First-principles data

Task: estimate the AM05 result for CaLiLuS₃ (No. 12).
Answer: calculated direct band gap 1.798 eV

Task: estimate the HSEsol result for In4PAs3 (Amm2).
Answer: calculated direct band gap 0.484 eV

Q: What does DFT-PBEsol give for Cl₆Cs₂GeZn (No. 225) (remark: doubtful: two programs disagree under PBEsol)?
A: The calculated direct band gap is 2.538 eV.

Task: estimate the HISS result for AgGaGeO4 (I-4) (on the lattice of AgAlGeO4).
Answer: calculated direct band gap 4.223 eV